{"compound": "second transition state in the aqueous cleavage of the Si-O bond of Si(OSiH3)3-OH (a cluster model of SiO2) by HF with acetic acid", "system": "3 further explicit waters, etchant at 1 mol/L, its parts already together, associative path; at this point: H transfer", "method": "ωB97M-V/SMD//B3LYP-D4", "Si-O Wiberg bond order (bond to the leaving group)": 0.62, "intrinsic atomic orbital charge on the central Si [e]": 1.91, "intrinsic atomic orbital charge on the leaving O [e]": -0.78}
{"compound": "first transition state in the aqueous cleavage of the Si-O bond of Si(OSiH3)2(CH3)-OSiH3 (a cluster model of a low-k organosilicate) by water (helped by NH4⁺)", "system": "3 further explicit waters, etchant at 1 mol/L, associative path; at this point: Si-O forms and 2 H transfers", "method": "ωB97M-V/SMD//B3LYP-D4", "Si-O Wiberg bond order (bond to the leaving group)": 0.47, "intrinsic atomic orbital charge on the central Si [e]": 1.75, "intrinsic atomic orbital charge on the leaving O [e]": -1.00, "Si-O Wiberg bond order (forming bond)": 0.51}
{"compound": "third intermediate in the aqueous cleavage of the Si-O bond of SiF3-OSiH3 (a cluster model of SiO2) by water (helped by H2SO4)", "system": "3 further explicit waters, etchant at 1 mol/L, its parts already together, associative path; at this point: adduct", "method": "ωB97M-V/SMD//B3LYP-D4", "Si-O Wiberg bond order (bond to the leaving group)": 0.40, "intrinsic atomic orbital charge on the central Si [e]": 2.03, "intrinsic atomic orbital charge on the leaving O [e]": -0.84}
{"compound": "third transition state in the aqueous cleavage of the Si-O bond of SiF3-OSi(OH)2F (a cluster model of SiO2) by F⁻", "system": "3 further explicit waters, etchant at 1 mol/L, associative path; at this point: Si-O breaks and 2 H transfers", "method": "ωB97M-V/SMD//B3LYP-D4", "Si-O Wiberg bond order (bond to the leaving group)": 0.41, "intrinsic atomic orbital charge on the central Si [e]": 1.97, "intrinsic atomic orbital charge on the leaving O [e]": -0.94}
{"compound": "third activated complex of the reaction in which an aqueous H₂PO₄⁻ ion breaks the silicon–oxygen bond of the SiO₂ model compound SiF₃-OSiH₃", "system": "3 further explicit waters, etchant at 1 mol/L, associative path; at this point: 2 H transfers", "method": "ωB97M-V/SMD//B3LYP-D4", "Si-O Wiberg bond order (bond to the leaving group)": 0.50, "intrinsic atomic orbital charge on the central Si [e]": 1.93, "intrinsic atomic orbital charge on the leaving O [e]": -0.98}
{"compound": "intermediate in the aqueous cleavage of the Si-O bond of Si(OH)3-OSi(OH)3 (a cluster model of SiO2) by acid hydrolysis with H3O⁺", "system": "3 further explicit waters, etchant at 1 mol/L, associative path; at this point: adduct", "method": "ωB97M-V/SMD//B3LYP-D4", "Si-O Wiberg bond order (bond to the leaving group)": 0.39, "intrinsic atomic orbital charge on the central Si [e]": 1.90, "intrinsic atomic orbital charge on the leaving O [e]": -0.85}
{"compound": "the second transition state in the aqueous cleavage of the Si-O bond of Si(CH(CH3)2)(OH)2-OSiH3 (a cluster model of a low-k film or a silane's monolayer) by HF", "system": "3 further explicit waters, etchant at 1 mol/L, associative path; at this point: H transfer", "method": "ωB97M-V/SMD//B3LYP-D4", "Si-O Wiberg bond order (bond to the leaving group)": 0.41, "intrinsic atomic orbital charge on the central Si [e]": 1.80, "intrinsic atomic orbital charge on the leaving O [e]": -0.92}
{"compound": "first transition state in the aqueous cleavage of the Si-O bond of Si(OH)3-OAl(OH)2(H2O) (a cluster model of a silicate of Al) by H3PO4", "system": "3 further explicit waters, etchant at 1 mol/L, associative path; at this point: Si-O forms and 2 H transfers", "method": "ωB97M-V/SMD//B3LYP-D4", "Si-O Wiberg bond order (bond to the leaving group)": 0.72, "intrinsic atomic orbital charge on the central Si [e]": 1.88, "intrinsic atomic orbital charge on the leaving O [e]": -1.06, "Si-O Wiberg bond order (forming bond)": 0.30}
{"compound": "TS2 for aqueous Si–O hydrolysis of Si(OSiH₃)(OH)F-OSiH₃ (SiO₂ cluster model) by H2O", "system": "3 further explicit waters, in pure water, associative path; at this point: 3 H transfers", "method": "ωB97M-V/SMD//B3LYP-D4", "Si-O Wiberg bond order (bond to the leaving group)": 0.51, "intrinsic atomic orbital charge on the central Si [e]": 1.90, "intrinsic atomic orbital charge on the leaving O [e]": -1.00}
{"compound": "second intermediate in the aqueous cleavage of the Si-O bond of Si(OH)2F-OSiH3 (a cluster model of SiO2) by H3PO4 with H3O⁺", "system": "3 further explicit waters, etchant at 1 mol/L, its parts already together, associative path; at this point: adduct", "method": "ωB97M-V/SMD//B3LYP-D4", "Si-O Wiberg bond order (bond to the leaving group)": 0.52, "intrinsic atomic orbital charge on the central Si [e]": 1.94, "intrinsic atomic orbital charge on the leaving O [e]": -0.85}
{"compound": "second transition state in the aqueous cleavage of the Si-O bond of Si(OH)3-OH by NH2OH (by its O)", "system": "3 further explicit waters, etchant at 1 mol/L, associative path; at this point: H transfer", "method": "ωB97M-V/SMD//B3LYP-D4", "Si-O Wiberg bond order (bond to the leaving group)": 0.45, "intrinsic atomic orbital charge on the central Si [e]": 1.88, "intrinsic atomic orbital charge on the leaving O [e]": -0.80}
{"compound": "third intermediate in the aqueous cleavage of the Si-O bond of Si(OH)F2-OSi(OH)3 (a cluster model of SiO2) by water (helped by H3PO4)", "system": "3 further explicit waters, etchant at 1 mol/L, associative path; at this point: adduct", "method": "ωB97M-V/SMD//B3LYP-D4", "Si-O Wiberg bond order (bond to the leaving group)": 0.39, "intrinsic atomic orbital charge on the central Si [e]": 1.99, "intrinsic atomic orbital charge on the leaving O [e]": -0.86}
{"compound": "first intermediate in the aqueous cleavage of the Si-O bond of SiH2(OSiH3)-OSiH3 (a cluster model of hydrogen silsesquioxane) by water", "system": "3 further explicit waters, in pure water, associative path; at this point: adduct", "method": "ωB97M-V/SMD//B3LYP-D4", "Si-O Wiberg bond order (bond to the leaving group)": 0.61, "intrinsic atomic orbital charge on the central Si [e]": 1.35, "intrinsic atomic orbital charge on the leaving O [e]": -1.03}
{"compound": "the fourth transition state in the aqueous cleavage of the Si-O bond of Si(OH)2F-OSiH3 (a cluster model of SiO2) by water (helped by H3PO4)", "system": "3 further explicit waters, etchant at 1 mol/L, associative path; at this point: Si-O breaks", "method": "ωB97M-V/SMD//B3LYP-D4", "Si-O Wiberg bond order (bond to the leaving group)": 0.19, "intrinsic atomic orbital charge on the central Si [e]": 1.96, "intrinsic atomic orbital charge on the leaving O [e]": -0.87}
{"compound": "the fourth transition state in the aqueous cleavage of the Si-O bond of Si(OH)3-OSiH3 (a cluster model of SiO2) by H2F3⁻", "system": "3 further explicit waters, etchant at 1 mol/L, associative path; at this point: Si-O breaks", "method": "ωB97M-V/SMD//B3LYP-D4", "Si-O Wiberg bond order (bond to the leaving group)": 0.23, "intrinsic atomic orbital charge on the central Si [e]": 1.95, "intrinsic atomic orbital charge on the leaving O [e]": -0.88}
{"compound": "first transition state in the aqueous cleavage of the Si-O bond of Si(OSiH3)2(OH)-OSiH3 (a cluster model of SiO2) by water (helped by NH4⁺)", "system": "3 further explicit waters, etchant at 1 mol/L, associative path; at this point: Si-O forms and 2 H transfers", "method": "ωB97M-V/SMD//B3LYP-D4", "Si-O Wiberg bond order (bond to the leaving group)": 0.66, "intrinsic atomic orbital charge on the central Si [e]": 1.85, "intrinsic atomic orbital charge on the leaving O [e]": -1.02, "Si-O Wiberg bond order (forming bond)": 0.49}
{"compound": "third intermediate in the aqueous cleavage of the Si-O bond of Si(OSiH3)2(OH)-OSiH3 (a cluster model of SiO2) by water (helped by H2PO4⁻)", "system": "3 further explicit waters, etchant at 1 mol/L, associative path; at this point: adduct", "method": "ωB97M-V/SMD//B3LYP-D4", "Si-O Wiberg bond order (bond to the leaving group)": 0.33, "intrinsic atomic orbital charge on the central Si [e]": 1.86, "intrinsic atomic orbital charge on the leaving O [e]": -0.85}
{"compound": "second intermediate species formed as HF splits the silicon–oxygen bond of Si(OH)₃-OSiH₃ (a cluster mimicking SiO₂) in aqueous solution", "system": "4 further explicit waters, etchant at 1 mol/L, associative path; at this point: adduct", "method": "ωB97M-V/SMD//B3LYP-D4", "Si-O Wiberg bond order (bond to the leaving group)": 0.39, "intrinsic atomic orbital charge on the central Si [e]": 1.92, "intrinsic atomic orbital charge on the leaving O [e]": -0.88, "Si-F Wiberg bond order (new bond)": 0.52}
{"compound": "fourth transition state in the aqueous cleavage of the Si-O bond of SiF3-OB(OH)2 (a cluster model of borosilicate glass) by F⁻", "system": "3 further explicit waters, etchant at 1 mol/L, associative path; at this point: Si-O breaks", "method": "ωB97M-V/SMD//B3LYP-D4", "Si-O Wiberg bond order (bond to the leaving group)": 0.06, "intrinsic atomic orbital charge on the central Si [e]": 2.03, "intrinsic atomic orbital charge on the leaving O [e]": -0.75}
{"compound": "second transition state in the aqueous cleavage of the Si-O bond of Si(OH)2(O⁻)-OSiH3 (a cluster model of SiO2 in an alkali) by F⁻", "system": "3 further explicit waters, etchant at 1 mol/L, associative path; at this point: Si-O breaks", "method": "ωB97M-V/SMD//B3LYP-D4", "remark": "continuum solvation is poor at so high a charge", "Si-O Wiberg bond order (bond to the leaving group)": 0.24, "intrinsic atomic orbital charge on the central Si [e]": 1.87, "intrinsic atomic orbital charge on the leaving O [e]": -1.05}
{"compound": "intermediate in the aqueous cleavage of the Si-O bond of Si(CH3)(OH)2-OSiH3 (a cluster model of a low-k organosilicate) by OH⁻ with N(CH3)4⁺", "system": "3 further explicit waters, etchant at 1 mol/L, its parts already together, associative path; at this point: adduct", "method": "ωB97M-V/SMD//B3LYP-D4", "Si-O Wiberg bond order (bond to the leaving group)": 0.50, "intrinsic atomic orbital charge on the central Si [e]": 1.76, "intrinsic atomic orbital charge on the leaving O [e]": -1.04}
{"compound": "second intermediate species formed as HF splits the silicon–oxygen bond of SiF₃-OSi(OSiH₃)₃ (a cluster mimicking SiO₂) in aqueous solution", "system": "3 further explicit waters, etchant at 1 mol/L, associative path; at this point: adduct", "method": "ωB97M-V/SMD//B3LYP-D4", "Si-O Wiberg bond order (bond to the leaving group)": 0.48, "intrinsic atomic orbital charge on the central Si [e]": 1.99, "intrinsic atomic orbital charge on the leaving O [e]": -0.96}
{"compound": "transition state 2 of the aqueous-phase Si(OSiH₃)F₂-OSiH₃ + NH₃ reaction (Si–O scission, cluster model of SiO₂)", "system": "3 further explicit waters, etchant at 1 mol/L, associative path; at this point: Si-O forms", "method": "ωB97M-V/SMD//B3LYP-D4", "Si-O Wiberg bond order (bond to the leaving group)": 0.67, "intrinsic atomic orbital charge on the central Si [e]": 1.94, "intrinsic atomic orbital charge on the leaving O [e]": -0.99, "Si-O Wiberg bond order (forming bond)": 0.06}
{"compound": "first intermediate in the aqueous cleavage of the Si-O bond of Si(OH)2-O in the ring Si(OH)2O(SiH2O)2 (a cluster model of strained SiO2) by water", "system": "3 further explicit waters, in pure water, associative path; at this point: adduct", "method": "ωB97M-V/SMD//B3LYP-D4", "Si-O Wiberg bond order (bond to the leaving group)": 0.68, "intrinsic atomic orbital charge on the central Si [e]": 1.88, "intrinsic atomic orbital charge on the leaving O [e]": -1.02}